crystal & symmetry & theory & cell volume per atom [A^3/atom] \\
\hline
RbAgTe & P4/nmm & BEEF-vdW & 35.1 \\